Calculated properties

A sheet of Bi2Te3 was studied in r2SCAN+D4, where its ionization potential equals 5.62 eV.
Within DFT-PBE, a 2D form of 2H-CdI2 (layer number N = 1) is found to have an ionization potential of 6.27 eV.
Within PBE+rVV10L, an ilmenite-type MgGeO3(0001) slab (thickness t = 4.6 Å) is found to have an ionization potential of 5.04 eV.
a SnGe3(11-20) slab [R3m, No. 160] (H-terminated 6.4 Å slab) was studied in DFT-PBEsol, where its ionization potential equals 4.61 eV.
Within DFT-PBEsol, an YScInN3(110) slab [I4mm, No. 107] (thickness t = 4.7 Å) is found to have an ionization potential of 3.61 eV.
Within DFT-PBE, a wurtzite SnC(11-20) slab (H-terminated 7.1 Å slab) is found to have an ionization potential of 4.77 eV.
A 2D form of GeSb2Se4 [R3m, No. 160] (layer number N = 1) was studied in DFT-r2SCAN (remark: doubtful), where its ionization potential equals 5.81 eV.
Within DFT-PBEsol, a B1 KCl(001) slab (thickness t = 15.6 Å) is found to have an ionization potential of 6.25 eV. In the lab, KCl (Fm-3m) shows an ionisation energy of 8.72 eV (photoelectric threshold).
a Pb2STe(11-20) slab [R-3m, No. 166] (thickness t = 8.9 Å) was studied in HSEsol, where its ionization potential equals 5.12 eV.
Within DFT-PBEsol, a 2H-SiC(10-10) slab [P6_3mc, No. 186] (H-terminated 10.7 Å slab) is found to have an ionization potential of 4.93 eV.
Within DFT-PBE, a HfOS(001) slab [P2_13, No. 198] (thickness t = 5.6 Å) is found to have an ionization potential of 5.69 eV.
Within rVV10, a 2D form of SnSb2Te4 [R-3m, No. 166] (layer number N = 1) is found to have an ionization potential of 5.11 eV.